Calculated properties

EuB₂O₃F₂ (P31m, no. 157)
functional: r²SCAN+rVV10
calculated band gap: 2.64 eV

KNaO (P1̄, no. 2)
functional: r2SCAN
calculated band gap: 2.17 eV